GGA-PBEsol run on CrMoC2 in #194, copper-for-chromium substitution (CuCr), substituted fraction x = 1/8 (remark: doubtful) finished: unit cell dimension a = 2.840 Å, length of lattice vector c = 10.71 Å, avg. dopant–NN distance (6 neighbors) = 2.121 Å, per-atom volume change ΔV/V0 = 1.070 %
r²SCAN+D3(BJ) run on ReWS4 in #8 finished: unit cell dimension a = 12.44 Å, cell parameter along the b axis = 3.163 Å, length of lattice vector c = 5.501 Å, ρ_calc = 7.733 g/cc, mean distance to the closest neighbouring atom = 2.385 Å, lattice angle β of the conventional cell = 98.60 degrees
GGA-PBEsol run on Sn2TlAgCl6 in #1, lead-for-tin substitution (PbSn) (3-fold site), substituted fraction x = 1/6 finished: unit cell dimension a = 6.803 Å, cell parameter along the b axis = 7.454 Å, length of lattice vector c = 7.438 Å, avg. dopant–NN distance (3 neighbors) = 2.762 Å, per-atom volume change ΔV/V0 = -0.048 %
r²SCAN run on Ag2Ba3 in #148, lithium-for-silver substitution (LiAg), substituted fraction x = 1/12 finished: unit cell dimension a = 10.58 Å, length of lattice vector c = 19.43 Å, mean distance between the dopant and the closest atom = 2.840 Å, per-atom volume change ΔV/V0 = 1.370 %
r²SCAN run on CuAg2 in #156, indium-for-silver substitution (InAg) (site 6 of 6), substituted fraction x = 1/24 finished: unit cell dimension a = 2.830 Å, length of lattice vector c = 20.24 Å, avg. dopant–NN distance (12 neighbors) = 2.852 Å, per-atom volume change ΔV/V0 = 0.735 %
r²SCAN run on Ga2In2NSb3 in #5, sulfur-for-nitrogen substitution (SN), substituted fraction x = 1/4 finished: unit cell dimension a = 13.06 Å, cell parameter along the b axis = 6.075 Å, length of lattice vector c = 6.060 Å, avg. dopant–NN distance (2 neighbors) = 2.425 Å, per-atom volume change ΔV/V0 = 3.888 %
r²SCAN+rVV10 run on rhombohedral graphite (C) finished: unit cell dimension a = 2.455 Å; vs lab value: a = 2.46 Å (3R graphite)
r²SCAN run on V4Cr3Ir in P4/mmm finished: unit cell dimension a = 4.136 Å, length of lattice vector c = 5.861 Å